r²SCAN run on TiHfCN(11-20) surface (space group R3m, rhombohedral), 4.7 Å slab finished: density of states within about 0.2 eV of the Fermi level = 0.307 states/eV per atom
PBEsol run on Ru2Al3 (space group I4/mmm, tetragonal) finished: density of states within about 0.2 eV of the Fermi level = 0.275 states/eV per atom
LDA run on Ni2PClBr2 (space group Pmm2, orthorhombic), two-dimensional structure, 2 monolayers finished: density of states within about 0.2 eV of the Fermi level = 0.931 states/eV per atom, largest spin moment on one atom = 0.000 μB
PBEsol run on PtPd2(001) surface (space group I4/mmm, tetragonal), 5.9 Å slab finished: density of states within about 0.2 eV of the Fermi level = 2.267 states/eV per atom